Hf3ZrC2N2 in R3m, neutral missing Hf atom (site 3 of 3), 32-atom cell, from the pure elements by r²SCAN+SOC -> formation energy 5.3 eV
InAl5N3As3 in Cm, neutral Al-on-As antisite (site 2 of 3), 36-atom cell, from the pure elements by vdW-DF3-opt1 (remark: doubtful: it includes the strain energy of another functional's geometry) -> formation energy 2.2 eV
TaCu2Zn3 in P4/mmm, neutral Zn-on-Ta antisite, 24-atom cell, from the pure elements by PET-MAD-S 1.6 (machine-learned potential) -> formation energy 0.3 eV
Ti3WMo2B4 in Amm2, neutral B vacancy (site 1 of 3), 30-atom cell, from the pure elements by HSE06 (remark: doubtful: it includes the strain energy of another functional's geometry) -> formation energy 3.2 eV